r2SCAN meta-GGA predicts that Zn<sub>2</sub>VO<sub>4</sub> (space group No. 91) has a shear modulus of 61 GPa and a Young's modulus of 164 GPa.

HSE06 hybrid DFT predicts that Na<sub>2</sub>Zn<sub>2</sub>Mo<sub>2</sub>O<sub>9</sub> (space group No. 165) has a theoretical least direct gap of 3.79 eV, a theoretical band gap with spin-orbit coupling of 3.78 eV, a density of 4.75 g/cm³ and an energy above competing phases of 42 meV/atom.

r2SCAN meta-GGA predicts that the Nb<sub>14</sub>S<sub>5</sub>(201) surface (space group No. 62) has a surface energy of 1.8 J/m2.

MS2 predicts that Pt<sub>6</sub>CuSn (space group No. 225) has a volume of 15 Å³/atom.

r2SCAN+rVV10 predicts that Bi<sub>3</sub>InS<sub>6</sub> (space group No. 11) (without spin polarization) has a theoretical least direct gap of 1.51 eV.

HSE06 hybrid DFT predicts that Ag<sub>2</sub>Al<sub>2</sub>SeS<sub>3</sub> (space group No. 5) has a volume of 22 Å³/atom.

HSE06 hybrid DFT predicts that LiNbO3-type magnesium metastannate has a theoretical least direct gap of 4.36 eV, a density of 5.73 g/cm³ and an energy above competing phases of 13 meV/atom.

r2SCAN+D4 predicts that Nb2PtTe7 (space group C2/m) has a mean surface energy of the equilibrium shape of 0.31 J/m², a share of the equilibrium shape on its main form of face of 57 %, a flatness of the equilibrium shape of 2.5, an elongation of the equilibrium shape of 1.39, a sphericity of the equilibrium shape of 0.74 and a formation energy of a 5 nm particle of -0.379 eV per atom.